crystal & system & functional & remark & result \\
\hline
gaseous ScH(NEtMe) & name: (ethylmethylamido)hydridoscandium & ωB97M-V//ωB97X-D3(BJ) & not checked against measurements & adiabatic electron affinity (rearranged anion) 0.56 eV \\
the gas-phase silylation MoI4 + Si2H6 → Mo(SiH3)I3 + SiH3I & - & ωB97M-V on a saddle from the learned potential OrbMol-v2 & not checked against measurements; DFT didn't confirm this saddle & E(TS) − E(separated reactants), triplet path 81.7 kJ mol⁻¹ \\